Calculated properties

formula  case  method  remark  result
a free-standing (001) film of 2 cation layers cut from polar orthorhombic (Pca21) Hf0.5Zr0.5O2  polar axis c, Hf and Zr in alternate planes, with 2 H2O taken up on each face and 1 × (H⁺ taken off on the positive face and H⁺ added on the negative face) per 26 Å² cell  r2SCAN+rVV10  not checked against measurements; sensitive to the arrangement of H; the k-mesh can miss a band edge  ionization energy at the positive polar face 6.05 eV; IP (P⁻ surface) 6.22 eV; depth of the conduction band minimum below the vacuum level of the positive polar face 1.33 eV; P− surface electron affinity 1.50 eV; calculated bandgap (counting any surface states) 4.71 eV
unsupported 2-cation-layer (010) slab cleaved from ferroelectric o-HfO2 (Pca21)  polar axis [001], no adsorbates  r2SCAN+rVV10  not checked against measurements; the k-mesh can miss a band edge  two-surface average ionization energy (IE) 7.53 eV; electron affinity referenced to the mean vacuum level of the two surfaces 3.50 eV; calculated bandgap (counting any surface states) 4.02 eV